{"formula": "Sb2TeS2", "sg": "R3m", "case": "(0001) surface", "xc": "r²SCAN+rVV10", "specific surface energy [J/m2]": 0.20}
{"formula": "NaGaTe2", "sg": "I4/mcm", "case": "(211) surface", "xc": "r²SCAN+rVV10", "specific surface energy [J/m2]": 0.36}
{"formula": "wurtzite-derived CdGeN2", "case": "(120) surface", "xc": "r²SCAN+rVV10", "specific surface energy [J/m2]": 1.86}
{"formula": "Ba5Bi3O", "sg": "I4/mcm", "case": "(301) surface", "xc": "r2SCAN", "specific surface energy [J/m2]": 0.48}
{"formula": "Ga7Te10", "sg": "R32", "case": "(02-21) surface", "xc": "r²SCAN+rVV10", "specific surface energy [J/m2]": 0.43}
{"formula": "CrRh3", "sg": "P-6m2", "case": "(0001) surface", "xc": "r2SCAN", "specific surface energy [J/m2]": 1.89}
{"formula": "La2Te", "sg": "Pnma", "case": "(101) surface", "xc": "r²SCAN+rVV10", "remark": "perhaps lowered by a distortion", "specific surface energy [J/m2]": 0.74}
{"formula": "TaZn2", "sg": "P63/mmc", "case": "(0001) surface", "xc": "r2SCAN", "specific surface energy [J/m2]": 2.25}
{"formula": "LaPdCd", "sg": "P-62m", "case": "(20-21) surface", "xc": "r2SCAN", "specific surface energy [J/m2]": 0.98}
{"formula": "cubic Ti2C", "case": "(100) surface", "xc": "r2SCAN", "specific surface energy [J/m2]": 2.06}
{"formula": "CsAg3Te3", "sg": "C2/m", "case": "(001) surface", "xc": "r2SCAN", "specific surface energy [J/m2]": 0.18}
{"formula": "ErMn6Sn6", "sg": "P6/mmm", "case": "(10-13) surface", "xc": "r2SCAN", "remark": "perhaps lowered by a distortion", "specific surface energy [J/m2]": 1.03}
{"formula": "half-Heusler ZrNiSn", "sg": "F-43m", "case": "(210) surface, no spin", "xc": "r2SCAN", "specific surface energy [J/m2]": 2.12}
{"formula": "RbK2GdV2O8", "sg": "P-3m1", "case": "(0001) surface", "xc": "r²SCAN+U", "specific surface energy [J/m2]": 0.40}
{"formula": "Dy2Fe14Al3", "sg": "R-3m", "case": "(11-20) surface", "xc": "r2SCAN", "specific surface energy [J/m2]": 1.87}
{"formula": "SrAl2Sb2O7", "sg": "R32", "case": "(11-20) surface", "xc": "r²SCAN+rVV10", "specific surface energy [J/m2]": 0.94}